First-principles data

compound & space group & case & method & mean atomic volume [Å³/atom] \\
\hline
rhombohedral MoMn2MgO6 & R3 & - & r²SCAN+U & 11.1 \\
triclinic NbAl3O6 & P1 & spin polarization neglected & r²SCAN & 9.9 \\
triclinic Fe2SBr2 & P-1 & - & r²SCAN+rVV10 & 22.3 \\
tetragonal AlIn2MnTi4 & P4/mmm & - & r²SCAN & 17.6 \\
hexagonal VSrO3F & P-62m & - & r²SCAN & 15.3 \\
hexagonal W2K3Br9 & P63/m & - & HSEsol & 29.9 \\
monoclinic Mn3SiO8 & C2/m & - & r²SCAN+U & 8.9 \\
tetragonal PtMn5As2 & I4/mcm & - & r²SCAN+rVV10 & 15.6 \\
LaYMo2N6 & C2/c & - & r²SCAN & 15.2 \\
monoclinic NbSnSrN3 & Cc & - & r²SCAN & 20.5 \\
monoclinic RuTi2O6 & P21/c & - & r²SCAN & 10.3 \\
orthorhombic Na2Rb3SiP3 & Pnma & - & LAK & 29.7 \\
orthorhombic Zr2GeN4 & Pnma & - & HSE & 12.6 \\
monoclinic IrYLaO5 & C2/m & - & r²SCAN & 14.7 \\
orthorhombic BeMg2B2C3 & Amm2 & - & r²SCAN+rVV10 & 9.4 \\
Pa2PbTe & Fm-3m & - & r²SCAN+rVV10 & 27.5 \\